Computed values

compound  space group  theory  product of resistivity and electron mean free path along the least favourable axis [×10⁻¹⁶ Ω m²]  degree of spin polarization of the current [%]
ZrNiSiP  P4/nmm, tetragonal  r²SCAN  46.3  13